{"formula": "a-In–Ga–Zn–O with cation ratio In:Ga:Zn = 2:1:3", "case": "O atom (of a hydroxyl; neighbours Ga at 1.95 Å (which has 5 O), In at 2.15 Å (6 O); H at 1.011 Å; 1.01 Å from the defect) at interstitial H (charge -1; as a hydroxyl; nearest metals Ga at 2.3 Å, In at 2.7 Å, Zn at 2.7 Å, In at 2.9 Å and In at 3.0 Å)", "xc": "HSE06 ΔSCF on r2SCAN geometries", "remark": "a learned potential made the glass; the structure isn't a minimum in HSE06; it may ionize in a larger cell; metals trap two of the electrons, and in HSE06 such forms are almost never as stable as charge +1; without the cell's charged background, about 0.2 eV higher per unit of positive charge", "core-level O 1s binding-energy shift (relative to its element's mean in the defect-free film) [eV]": 1.18}
{"formula": "the second transition state in the aqueous cleavage of the Si-O bond of Si(CH2CH2CF3)(CH3)2-OSiH3 (a cluster model of a silylated oxide or low-k film) by HF", "case": "3 further explicit waters, etchant at 1 mol/L, associative path; at this point: Si-O breaks and 2 H transfers", "xc": "ωB97M-V/SMD//B3LYP-D4", "Si-O Wiberg bond order (bond to the leaving group)": 0.44, "intrinsic atomic orbital charge on the central Si [e]": 1.54, "intrinsic atomic orbital charge on the leaving O [e]": -1.00}
{"formula": "gallium nitride", "case": "Li_{Ga}–In_{Ga} pair, charge 0, spin 1, about C1 symmetry, nucleus: N with 3 Ga at 1.94 to 1.95 Å and 1 Li at 2.24 Å, 3.55 Å from the atom with the most spin", "xc": "HSE", "principal ¹⁴N hyperfine value (smallest in size) [MHz]": -3.64, "principal ¹⁴N hyperfine value (middle in size) [MHz]": -4.13, "principal ¹⁴N hyperfine value (largest in size) [MHz]": 48.1, "core-polarization part of the isotropic ¹⁴N hyperfine coupling [MHz]": -17.7}
{"formula": "hydroxylated α-cristobalite SiO₂(101) with 4.9 single silanols per nm²", "case": "reaction O-Y(C5H5)2* + O3 → O-Y(C5H5)(C5H5O3)* (oxidant's insertion; following O-H* + YCp3 → O-Y(C5H5)2* + CpH; the grafted Y is bonded to one O and one OH of the surface), lateral cell area of 1.63 nm²", "xc": "HSE06-D3(BJ)//r2SCAN+rVV10", "remark": "not checked against measurements; its electronic state is in doubt; one determinant describes ozone poorly", "activation barrier (from the adsorbed state) [eV]": 0.21}
{"formula": "bare m-HfO₂(1̄11)", "case": "band of the Hf-Cl stretch of Cl bonded to Hf (one mode per cell) at the reacting site after the step HfCl3* → HfCl2* + Cl* (earlier: HfCl4 dissociates at its bond to Cl), A_cell = 1.3 nm²", "xc": "rev-vdW-DF2", "remark": "such values missed their lab check in r2SCAN+rVV10; the product may have lower forms; less sure, as it couples to atoms that were held", "harmonic wavenumber [cm-1]": 379}
{"formula": "Ti solute at the Σ9(221)[11̄0] STGB in bcc W", "case": "most open W substitutional site, solute coverage 1/0.90 nm⁻²", "xc": "r²SCAN", "remark": "this method missed its lab check", "segregation energy from a substitutional site in bulk W (negative if bound) [eV]": -0.17}
{"formula": "amorphous indium-gallium oxide (3:1 In:Ga)", "case": "O atom (bonded to 1 In and 2 Ga at 1.80 to 2.09 Å), non-defective cell, melt-quench realization 7", "xc": "r²SCAN", "remark": "such values missed their lab check; a learned potential made the glass", "quadrupole coupling C_Q of ¹⁷O [MHz]": 3.89, "field-gradient asymmetry η": 0.70}
{"formula": "hydroxylated m-ZrO₂(1̄11) surface at a bridging OH coverage of 4.5 nm⁻²", "case": "band of the O-H stretch of hydrogen-bonded OH bonded to two Zr (one mode per cell) at the reacting site before the step O-HfCl3* + H2O → O-HfCl2(OH)* + HCl (earlier: HfCl4 binds at O-H and loses Cl as HCl), A_cell = 1.3 nm²", "xc": "GGA-PBEsol", "remark": "such values missed their lab check in r2SCAN+rVV10", "harmonic wavenumber [cm-1]": 3439}